{"compound": "Hf2TiN3", "space_group": "I4/mmm", "method": "GGA-PBE", "density of electronic states g(E) within roughly 0.2 eV on either side of the Fermi level [states/eV per atom]": 0.344}
{"compound": "CoAl3", "space_group": "P4/mmm", "method": "GGA-PBEsol", "density of electronic states g(E) within roughly 0.2 eV on either side of the Fermi level [states/eV per atom]": 0.442}
{"compound": "titanium hydride", "system": "film with its surfaces parallel to the (111) planes, about 10 Å thick, with Br for the outermost H", "method": "GGA-PBEsol", "density of electronic states g(E) within roughly 0.2 eV on either side of the Fermi level [states/eV per atom]": 0.484}
{"compound": "W2Mo5", "space_group": "C2/m, #12", "system": "(001) facet, 10.5 Å film", "method": "GGA-PBE", "density of electronic states g(E) within roughly 0.2 eV on either side of the Fermi level [states/eV per atom]": 0.877}
{"compound": "MoSi2-type Hf2Cu", "space_group": "I4/mmm, #139", "method": "r²SCAN", "density of electronic states g(E) within roughly 0.2 eV on either side of the Fermi level [states/eV per atom]": 0.463, "average Fermi velocity [10⁵ m/s]": 3.946}
{"compound": "niobium diselenide", "space_group": "P63/mmc, #194", "system": "two-dimensional (2D) nanosheet, 4 layers", "method": "SCAN", "density of electronic states g(E) within roughly 0.2 eV on either side of the Fermi level [states/eV per atom]": 0.831}
{"compound": "Mo2ReS5Se", "space_group": "Cm, #8", "method": "PBE+D3(BJ)", "density of electronic states g(E) within roughly 0.2 eV on either side of the Fermi level [states/eV per atom]": 0.503}
{"compound": "ZrTi", "space_group": "P-3m1", "system": "(10-10) surface, 10.5 Å film", "method": "GGA-PBEsol", "density of electronic states g(E) within roughly 0.2 eV on either side of the Fermi level [states/eV per atom]": 1.509}
{"compound": "TaNbC2", "space_group": "P-6m2, #187", "system": "(11-20) facet, 7.3 Å film", "method": "GGA-PBE", "density of electronic states g(E) within roughly 0.2 eV on either side of the Fermi level [states/eV per atom]": 0.514}
{"compound": "HfNi", "system": "film with its surfaces parallel to the (001) planes, about 10 Å thick, with Zr for the outermost Hf", "method": "PW91", "density of electronic states g(E) within roughly 0.2 eV on either side of the Fermi level [states/eV per atom]": 0.827}
{"compound": "Nb2TaCN2", "space_group": "I4mm, #107", "system": "(110) facet, 6.6 Å film", "method": "r²SCAN", "density of electronic states g(E) within roughly 0.2 eV on either side of the Fermi level [states/eV per atom]": 0.449}
{"compound": "B2 CoAl", "space_group": "Pm-3m", "system": "(110) surface, 12.1 Å film", "method": "r²SCAN", "density of electronic states g(E) within roughly 0.2 eV on either side of the Fermi level [states/eV per atom]": 0.485}
{"compound": "CuO", "space_group": "P42/mmc", "system": "(101) surface, 7.6 Å film", "method": "GGA-PBEsol", "density of electronic states g(E) within roughly 0.2 eV on either side of the Fermi level [states/eV per atom]": 0.694}
{"compound": "MoAlB MAB phase", "system": "(001) facet, 9.3 Å film", "method": "WC", "density of electronic states g(E) within roughly 0.2 eV on either side of the Fermi level [states/eV per atom]": 0.432}
{"compound": "L12 Au3Ag", "system": "(111) facet, 7.0 Å film", "method": "AM05", "density of electronic states g(E) within roughly 0.2 eV on either side of the Fermi level [states/eV per atom]": 0.479}
{"compound": "FeTaN2", "space_group": "P-6m2, #187", "system": "(11-20) facet, 8.8 Å film", "method": "GGA-PBE", "density of electronic states g(E) within roughly 0.2 eV on either side of the Fermi level [states/eV per atom]": 0.456, "spin polarization around the Fermi energy [%]": -50.28, "maximum atom-resolved spin moment [μ_B]": 2.608}
{"compound": "Si2CGe", "space_group": "R3m", "system": "(11-20) surface, 8.4 Å film", "method": "DFT-LDA", "density of electronic states g(E) within roughly 0.2 eV on either side of the Fermi level [states/eV per atom]": 0.287}
{"compound": "delta-AuSn", "space_group": "P63/mmc", "system": "(11-20) surface, 4.3 Å film", "method": "DFT-LDA", "density of electronic states g(E) within roughly 0.2 eV on either side of the Fermi level [states/eV per atom]": 0.428}
{"compound": "cobalt disilicide", "system": "film with its surfaces parallel to the (111) planes, about 12 Å thick", "method": "DFT-LDA", "density of electronic states g(E) within roughly 0.2 eV on either side of the Fermi level [states/eV per atom]": 0.518}
{"compound": "CaNiPI", "space_group": "R3m, #160", "system": "two-dimensional (2D) nanosheet, 3 layers", "method": "DFT-LDA", "density of electronic states g(E) within roughly 0.2 eV on either side of the Fermi level [states/eV per atom]": 0.837, "maximum atom-resolved spin moment [μ_B]": 0.000}
{"compound": "AgMg3", "system": "film with its surfaces parallel to the (0001) planes, about 12 Å thick, with Cd for the outermost Ag", "method": "GGA-PBEsol", "remark": "doubtful", "density of electronic states g(E) within roughly 0.2 eV on either side of the Fermi level [states/eV per atom]": 0.371}
{"compound": "Co2HfSi2", "space_group": "I4/mmm, #139", "system": "(100) facet, 7.5 Å film", "method": "GGA-PBE", "density of electronic states g(E) within roughly 0.2 eV on either side of the Fermi level [states/eV per atom]": 0.999}
{"compound": "Ti3CN2", "space_group": "Cmmm, #65", "system": "(010) facet, 12.7 Å film", "method": "r²SCAN", "density of electronic states g(E) within roughly 0.2 eV on either side of the Fermi level [states/eV per atom]": 0.354}
{"compound": "TiMo2", "space_group": "Fmmm, #69", "system": "(001) facet, 19.7 Å film", "method": "r²SCAN", "density of electronic states g(E) within roughly 0.2 eV on either side of the Fermi level [states/eV per atom]": 0.963}